Computed values

tetragonal LaYCr$_{2}$O$_{8}$ (No. 119); r²SCAN+U with the gap of HSE06, with independent particles; film's extinction coefficient k at 365 nm 0.06; film's refractive index n at 365 nm 2.11
hexagonal HfTe (No. 187); r²SCAN, with independent particles; film's extinction coefficient k at 365 nm 2.01; film's refractive index n at 365 nm 2.75